| compound | space group | case | lab value | functional | remark | bulk modulus [GPa] |
|---|---|---|---|---|---|---|
| Mn4Ni5 | I4/mmm | - | - | PBEsol | not the ground state | 196 |
| Mg4Pt2PdZn | R-3m | - | - | PBEsol | - | 104 |
| VCuZn2 | P4/mmm | - | - | PET-OMat-S (machine-learned potential) | not the ground state | 114 |
| HgMnSSe | Cm | - | - | SevenNet-l3i5 (machine-learned potential) | - | 48 |
| Ga5AlSb4As2 | Cm | - | - | PET-OMat-S (machine-learned potential) | - | 48 |
| HfSnS2Se2 | P2/m | - | - | rev-vdW-DF2 | - | 34 |
| Sr3CuMoO6 | C2/c | - | - | PET-OMat-S (machine-learned potential) | - | 70 |
| Cd4HgZnS6 | P3m1 | - | - | Stillinger-Weber (force field) | - | 69 |
| Nb2NiSb | P21/m | - | - | PBEsol | - | 176 |
| Pt3Cu4 | R3m | - | - | EAM (force field) | - | 166 |
| Ga5AlSb3As3 | P3m1 | - | - | r2SCAN | - | 60 |
| ordered Mg0.25Cd0.75Se0.25Te0.75 | Cm | - | - | PET-OMAD-S+D3(BJ) (machine-learned potential) | - | 45 |
| Rb2KNbO4 | I-42m | - | - | PBEsol | - | 32 |
| ordered Zr0.5Ti0.5FeIrSi | P-4m2 | - | - | PET-OMat-S (machine-learned potential) | - | 226 |
| WRu2Zn | P4/mmm | at the lattice parameters of WCo2Zn | - | PET-OMat-S (machine-learned potential) | - | 453 |
| Sc2MnTiO6 | R3 | - | - | PET-OMat-S (machine-learned potential) | - | 157 |
| Li3Mg | Fm-3m | at the lattice parameters of Li3Tl | - | PBEsol | - | 28 |
| rock-salt GaP | Fm-3m | - | GaP (zincblende, F-43m): bulk modulus = 90 GPa (300 K) | AM05 | - | 100 |
| Nb4AlGeC2 | P-6m2 | - | - | HSEsol | - | 209 |
| FeMoB2 | Amm2 | - | - | SevenNet-0 (machine-learned potential) | - | 250 |
| Lu4P3Bi | Pm-3m | - | - | LDA | - | 92 |
| Rb5AgAs2 | R-3m | - | - | PBEsol | - | 17 |
| ordered Sn0.2Si0.8C | Cm | - | - | GFN1-xTB (tight binding) | - | 195 |
| 3R-WS2 | R3m | - | WS2 (P63/mmc): bulk modulus = 61 GPa | rev-vdW-DF2 | - | 59 |
| Rh3Au5 | I-4m2 | - | - | PET-OMat-S (machine-learned potential) | - | 161 |
| BaCaAsH | P63mc | - | - | r2SCAN | - | 32 |
| PbSi6C3Ge4 | Cm | - | - | SevenNet-0 (machine-learned potential) | - | 65 |
| Ba2NbIrO6 | Fm-3m | - | - | BLYP | - | 150 |
| AuLi4 | I4/m | - | - | PBEsol | - | 31 |
| RuNi5Cu2 | P-6m2 | - | - | PET-OMat-S (machine-learned potential) | - | 194 |
| Sr2PdH4 | I4/mmm | at the lattice parameters of Ca2PdH4 | - | PBEsol | - | 86 |
| Ni2CuIn2 | P3m1 | - | - | MACE-MPA-0 (machine-learned potential) | - | 99 |